With HSE06, we obtain for ottemannite Sn2S3 (space group Pnma) a calculated min. direct gap of 1.32 eV and a calculated band gap with SOC of 1.24 eV. In experiments on it, the band gap is 1.1 eV.